Simulation summary

strontium diselenite (space group P-1), calculated at 300 K; r²SCAN; 3rd-order/2nd-order force ratio in percent for thermal displacements with classical statistics 16; percent of heat-carrying phonon scattering due to four-phonon processes 11; wave-like tunneling share of κ_L in percent 21
Mg5CaS6 (space group C2/m), calculated at 300 K; r²SCAN; 3rd-order/2nd-order force ratio in percent for thermal displacements with classical statistics 18; percent of heat-carrying phonon scattering due to four-phonon processes 14
BiMgSr2Sb (space group Cmc2_1), calculated at 600 K; r²SCAN+rVV10; 3rd-order/2nd-order force ratio in percent for thermal displacements with classical statistics 26; percent of heat-carrying phonon scattering due to four-phonon processes 17; wave-like tunneling share of κ_L in percent 14
gadolinium(III) oxide (space group Ia-3), calculated at 600 K; r²SCAN; 3rd-order/2nd-order force ratio in percent for thermal displacements with classical statistics 21; percent of heat-carrying phonon scattering due to four-phonon processes 5; wave-like tunneling share of κ_L in percent 17
low-temperature 4H-strontium manganese trioxide, calculated at 600 K; r²SCAN+U; 3rd-order/2nd-order force ratio in percent for thermal displacements with classical statistics 20; percent of heat-carrying phonon scattering due to four-phonon processes 21; wave-like tunneling share of κ_L in percent 40
AlIrTiMg (space group F-43m), calculated at 300 K; r²SCAN; 3rd-order/2nd-order force ratio in percent for thermal displacements with classical statistics 11; percent of heat-carrying phonon scattering due to four-phonon processes 3; wave-like tunneling share of κ_L in percent 3
Cu3Au-type Ni3Mn, calculated at 600 K; r²SCAN; 3rd-order/2nd-order force ratio in percent for thermal displacements with classical statistics 20; percent of heat-carrying phonon scattering due to four-phonon processes 22; wave-like tunneling share of κ_L in percent 2
RuBi2O6 (space group P4_2/mnm), calculated at 300 K; r²SCAN; 3rd-order/2nd-order force ratio in percent for thermal displacements with classical statistics 17; percent of heat-carrying phonon scattering due to four-phonon processes 10; wave-like tunneling share of κ_L in percent 16
CaSiP2 (space group P4_12_12), calculated at 300 K; r²SCAN; 3rd-order/2nd-order force ratio in percent for thermal displacements with classical statistics 17; percent of heat-carrying phonon scattering due to four-phonon processes 6; wave-like tunneling share of κ_L in percent 20
RhZrSb (space group F-43m), calculated at 600 K; r²SCAN; 3rd-order/2nd-order force ratio in percent for thermal displacements with classical statistics 18; percent of heat-carrying phonon scattering due to four-phonon processes 11; wave-like tunneling share of κ_L in percent 1
SrCa4P8 (space group C2/m), at 300 K; r²SCAN; 3rd-order/2nd-order force ratio in percent for thermal displacements with classical statistics 18; percent of heat-carrying phonon scattering due to four-phonon processes 7; wave-like tunneling share of κ_L in percent 4
NbTaLi2O6 (space group R3), calculated at 600 K; r²SCAN; 3rd-order/2nd-order force ratio in percent for thermal displacements with classical statistics 22; percent of heat-carrying phonon scattering due to four-phonon processes 12; wave-like tunneling share of κ_L in percent 26